Simulation summary

MnCoNi2 [I4/mmm, no. 139]
functional: MEAM (force field)
C44: 92.44 GPa
Poisson's ratio (Voigt–Reuss–Hill average): 0.322

Mg7Sb [P-6m2, no. 187], In_{Mg} (site 2 of 3), 1 in 42
functional: DFT-PBEsol
near-Fermi-level density of states (DOS, window half-width ≈ 0.4 eV): 0.401 states/eV per atom

LaYCo2 [Amm2, no. 38]
functional: DFT-r2SCAN
volume: 21.4 Å^3/atom

Sr2Au3Ga6 [P-62m, no. 189]
functional: MACE-MPA-0 (machine-learned potential)
G_Hill: 21.00 GPa
aggregate Young's modulus Y (VRH): 55.93 GPa
C11: 93.59 GPa
C12: 46.50 GPa
C13: 39.84 GPa
C33: 68.37 GPa

BiSbSeTe2 [Cm, no. 8], two-dimensional structure, 1 layer
functional: PET-OMat-S+D3(BJ) (machine-learned potential)
cleavage energy: 0.38 J/m2

CoPt4Ni4 [I4/mmm, no. 139]
functional: DFT-r2SCAN
formation energy: -0.07 eV per atom

C40 tantalum digermanide, Ni_{Ge} (site 2 of 2), 5.56% Ni
functional: DFT-HSE06
near-Fermi-level density of states (DOS, window half-width ≈ 0.4 eV): 0.254 states/eV per atom

Sc7As2Te2 [Imm2, no. 44], neutral Te_{i}, 33-atom cell, from the pure elements
functional: DFT-r2SCAN
formation energy E_f: -0.08 eV

YPd8Cu4 [C2/m, no. 12], neutral V_{Pd} (14-fold site), 26-atom cell
functional: AM05
near-Fermi-level density of states (DOS, window half-width ≈ 0.4 eV): 0.857 states/eV per atom

Sn2Ge3SiN8 [Imm2, no. 44], Bi_{Ge} (4-fold site), 1 in 6
functional: DFT (LDA)
remark: doubtful
net spin magnetisation per cell: 0.169 μB
largest atomic spin magnetic moment: 0.021 μB

tetragonal zinc orthotitanate, Pt_{Zn} (6-fold site), 1 in 8
functional: DFT-r2SCAN
a-axis length: 5.967 Å
cell length c: 8.629 Å
⟨dNN⟩ (dopant site, 6-fold coordination): 2.268 Å
change in average atomic volume: 1.863 %

MgGa2GeN4 [I-42m, no. 121], (1 0 0) surface, 9.2 Å film
functional: DFT-PBEsol
CBM depth below vacuum: 5.86 eV

ilmenite-type sodium manganese trichloride
functional: DFT-PBEsol
remark: doubtful
electron effective mass: 4.71 m_e

KHI2 [I4/mcm], (100) surface, 3.9 Å film
functional: DFT (LDA)
ionization potential: 6.27 eV

Ti2Pt2Pd [P4/mbm, no. 127], (1 0 0) surface, 3.6 Å film
functional: HISS+SOC
remark: doubtful: it includes the strain energy of another functional's geometry
surface energy per unit area: 2.07 J/m2

Re3SnS4Te4 [R3m, no. 160], As_{S} (next to 3 Re), 1 in 16
functional: DFT-r2SCAN
ΔE_sub: 0.95 eV

Zr2Ti3N5 [Immm, no. 71], (0 1 0) surface, 4.4 Å film
functional: SG4
remark: doubtful
near-Fermi-level density of states (DOS, window half-width ≈ 0.2 eV): 0.495 states/eV per atom

PdSbF6 [Fm-3m, no. 225]
functional: DFT-r2SCAN
a-axis length: 8.443 Å

MgMoF5 [C2/c], Sc substituting for Mg, 1 in 4
functional: DFT-r2SCAN
remark: not the ground state
ΔE_sub: -0.28 eV

CdPb3Ta4O14 [R-3m, no. 166]
functional: DFT-PBEsol
formation energy: -2.35 eV per atom

Ca2Ni [Cmcm, no. 63], (1 0 0) surface, 8.3 Å film
functional: DFT-PBEsol
surface energy per unit area: 0.74 J/m2

V2Sn3Te10 [C2/m, no. 12]
functional: BLYP
total magnetic moment per atom: 0.13 μB per atom

NbMoSi [P-62m, no. 189], (10-10) surface, 11.9 Å film
functional: DFT-HSE06
remark: doubtful: it includes the strain energy of another functional's geometry
surface energy per unit area: 2.98 J/m2

hexagonal nickel nitride, Mn_{Ni}, 1 in 18
functional: DFT-PBEsol
ΔE_sub: -0.37 eV

Sr2AuIn6 [P-3m1, no. 164], Ag_{In}, 1 in 36
functional: r2SCAN+rVV10
near-Fermi-level density of states (DOS, window half-width ≈ 0.4 eV): 0.476 states/eV per atom

Au3Al3Se5S [Cm, no. 8]
functional: DFT-r2SCAN
volume: 22.3 Å^3/atom

PdAu2Zn2 [R-3m, no. 166], (10-11) surface, 10.8 Å film
functional: MS0
workfunction: 4.22 eV

TiTaNiAu [P4mm, no. 99], (1 1 0) surface, 9.0 Å film
functional: r2SCAN+rVV10
near-Fermi-level density of states (DOS, window half-width ≈ 0.2 eV): 0.770 states/eV per atom

LaPt2Ag3 [P6/mmm, no. 191], neutral Ag_{Pt}, 36-atom cell
functional: DFT-PBEsol
near-Fermi-level density of states (DOS, window half-width ≈ 0.4 eV): 0.365 states/eV per atom

La5As4Bi [I4/mmm, no. 139], (1 1 0) surface, 6.2 Å film
functional: PET-OMat-S (machine-learned potential)
surface energy per unit area: 0.48 J/m2

Fe2Si [P-62m], (10-10) surface, 22.2 Å film
functional: DFT-HSE06
calculated E_gap: 0.00 eV

copper metasilicate (CuSiO3) [Pmma, no. 51], Cl_{O} (2-fold site), 1 in 18
functional: r2SCAN+rVV10
remark: not the ground state
net spin magnetisation per cell: 5 μB
largest atomic spin magnetic moment: 0.647 μB